Simulation summary

- FeBi2F8 (space group C2/m): HSE06 calculated E_gap 3.1 eV
- VCr2 (space group I4/mmm), (001) face, 17.2 Å thick film: PBEsol work function Φ 3.8 eV
- Ga6NP5 (space group C222): RS-DDH calculated width of the largest electronic gap close to EF 1.522 eV, calculated occupied-unoccupied gap 1.522 eV
- Rb2CdNiF6 (space group Fm-3m), copper dopant on a nickel site (CuNi), 1/4 substitution: r²SCAN+rVV10 (remark: not the ground state) total magnetic moment per cell 7 μB, max. atomic spin moment ms 1.751 μB
- Sr3In3Sn2GeH3 (space group R3): r2SCAN transverse acoustic velocity vT in polycrystalline form 2.341 km/s, Debye characteristic temperature from elastic data 267.7 K
- Ga5AlNP5 (space group Pm), zinc dopant on a gallium site (ZnGa) (site 4 of 5), 1/10 substitution: LDA calculated occupied-unoccupied gap 0.000 eV
- Mg3Y3AgCuZn (space group P-6), neutral yttrium vacancy defect (VY), 27-atom supercell, referenced to the pure elements: HSE06 (remark: doubtful: it includes the strain energy of another functional's geometry) formation energy E_f 2.5 eV
- ordered Ba2As0.5P0.5 (space group P4/mmm), (101) face, 13.2 Å thick film: r²SCAN+D3(BJ) electronic DOS in a window of about ±0.2 eV centered on the Fermi energy 0.696 states/eV per atom
- CaNi4Ge6 (space group I-42m), (001) surface, 8.7 Å film: r²SCAN+rVV10 calculated E_gap 0.0 eV
- Sr3Ag2Ga7 (space group C2/m), neutral Ga vacancy (site 1 of 3), 36-atom cell, from the pure elements: AM05 (remark: doubtful: it includes the strain energy of another functional's geometry) formation energy E_f 1.5 eV
- Co3Pt4Ni2, film, in (100) orientation,, thickness ≈ 8 Å, indices referred to the ordered cell, Cu substituted for the outermost Pt: PBEsol work function Φ 4.6 eV
- Sr4Mg3Ag, film, in (110) orientation,, thickness ≈ 11 Å, indices referred to the ordered cell, Ca substituted for the outermost Sr: PBEsol electronic DOS in a window of about ±0.2 eV centered on the Fermi energy 0.913 states/eV per atom